First-principles data

At the r2SCAN level, AlNi₂Si₃ (Pn3̄m) shows a formation energy of -0.5 eV/atom.

At the PBE level, CuCaSb (P6₃/mmc) shows a formation energy of -0.7 eV/atom.